1. α-cristobalite SiO2(101) with 4.9 Q³ silanols/nm², O atom (in C6H20HfN3O3Sn; bonded to H and Sn; accepting an H bond from O) of the adsorbed product of the step Sn-O-H* + Hf(NMe2)4 → Sn-O-Hf(NMe2)3* + HNMe2 (earlier: SnCl4 binds at O-H and loses Cl as HCl, then H2O replaces the grafted group's Cl with OH, releasing HCl (three times)), surface concentration Γ = 0.61 nm⁻²: HSE06 ΔSCF on r2SCAN+rVV10 geometries (remark: its lab check passed, but had no case like this; the product may have lower forms) O 1s XPS peak position on a binding-energy scale zeroed at the adsorbate-free surface's vacuum level and calibrated with one measured line 537.69 eV, O 1s CLS relative to the substrate component -0.26 eV